DFT results

Within r2SCAN+rVV10, the reaction 1/2 Br2(g) → Br(surface) on initially bare Ir(100), after adsorbing 13.6 Br per nm² (1.18 nm² cell) (remark: this method missed its lab check; a rebuilt layer, which a real surface needn't reach) is found to have an avg. reaction energy, zero to current coverage of -1.35 eV and a mean differential reaction energy over the coverage step from 10.2 per nm² to this coverage of -0.45 eV.
The reaction HF(g) → HF(surface, split or whole) on rearranged form of bare monoclinic ZrO2(001), after adsorbing 0.9 HF per nm² (1.07 nm² cell) was studied in RPA@PBEsol//r2SCAN+rVV10 (remark: not checked against measurements), where its avg. reaction energy, zero to current coverage equals -2.45 eV.
The reaction HBr(g) → Br(surface) + 1/2 H2(g) on initially bare 4H-SiC(11-20), after adsorbing 7.5 Br per nm² (1.07 nm² cell) was studied in r2SCAN+rVV10 (remark: this method missed its lab check on metals), where its avg. reaction energy, zero to current coverage equals -1.38 eV.
The reaction 1/2 F2(g) → F(surface) on F-terminated Si(111) (one F per top Si atom) with 6.9 F per nm² additionally adsorbed (1.15 nm^2 surface supercell) was studied in rev-vdW-DF2//r2SCAN+rVV10 (remark: r2SCAN+rVV10 missed its lab check on metals; a rebuilt layer, which a real surface needn't reach), where its avg. reaction energy, zero to current coverage equals -3.73 eV and its mean differential reaction energy over the coverage step from 5.2 per nm² to this coverage equals -3.80 eV.
Within rev-vdW-DF2//r2SCAN+rVV10, the reaction H(surface) + HCl(g) → Cl(surface) + H2(g) on Ge(111), with one H on each top Ge atom, after replacing 0.8 H per nm² by Cl (1.25 nm² cell) (remark: r2SCAN+rVV10 missed its lab check on metals) is found to have an avg. reaction energy, zero to current coverage of -0.78 eV.
Within rev-vdW-DF2//r2SCAN+rVV10, the reaction H2O(g) → O(surface) + H2(g) on initially bare Si0.5Ge0.5(100), with buckled dimers (p(2×2)), after adsorbing 19.6 O per nm² (1.23 nm² cell) (remark: r2SCAN+rVV10 missed its lab check on metals; a rebuilt layer, which a real surface needn't reach; one random arrangement of the alloy) is found to have an avg. reaction energy, zero to current coverage of -1.48 eV.
Within r2SCAN+rVV10, the reaction HI(g) → I(surface) + 1/2 H2(g) on initially bare TiN(100), after adsorbing 2.8 I per nm² (0.71 nm² cell) (remark: not checked against measurements) is found to have an avg. reaction energy, zero to current coverage of -1.91 eV.
Within r2SCAN+rVV10, the reaction 1/2 O2(g) → O(surface) on initially unpassivated palladium (111) surface with oxygen adsorbed to an areal density of 11.4 atoms/nm² (0.79 nm^2 surface supercell) (remark: this method missed its lab check; a rebuilt layer, which a real surface needn't reach; its electronic state is in doubt; r2SCAN+rVV10's magnetism here may be an artefact) is found to have an avg. reaction energy, zero to current coverage of -0.98 eV and a mean differential reaction energy over the coverage step from 7.6 per nm² to this coverage of -0.72 eV.
The reaction Br(g) → Br(surface) on initially bare Ag(111), after adsorbing 6.9 Br per nm² (0.86 nm² cell) was studied in RPBE//r2SCAN+rVV10 (remark: r2SCAN+rVV10 missed its lab check; a rebuilt layer, which a real surface needn't reach), where its avg. reaction energy, zero to current coverage equals -2.02 eV.
The reaction 1/2 Br2(g) → Br(surface) on initially unpassivated rhodium (100) surface with bromine adsorbed to an areal density of 10.5 atoms/nm² (1.15 nm^2 surface supercell) was studied in r2SCAN+rVV10 (remark: this method missed its lab check; a rebuilt layer, which a real surface needn't reach; its electronic state is in doubt; r2SCAN+rVV10's magnetism here may be an artefact), where its avg. reaction energy, zero to current coverage equals -1.81 eV and its mean differential reaction energy over the coverage step from 7.0 per nm² to this coverage equals -0.61 eV.
The reaction N(surface) + 3/2 F2(g) → 3 F(surface) + 1/2 N2(g) on initially bare (10-10) surface of GaN after replacing 3.0 N per nm² with 3 F each (0.99 nm^2 surface supercell) was studied in rev-vdW-DF2//r2SCAN+rVV10 (remark: not checked against measurements), where its avg. reaction energy, zero to current coverage equals -10.59 eV.
The reaction OH(surface) + HBr(g) → Br(surface) + H2O(g) on hydroxylated α-Al₂O₃(0001) with 15.3 bridging OH/nm², after substitution of 5.1 OH/nm² by Br (1.37 nm^2 surface supercell) was studied in RPBE//r2SCAN+rVV10 (remark: not checked against measurements; a rebuilt layer, which a real surface needn't reach), where its avg. reaction energy, zero to current coverage equals 0.13 eV.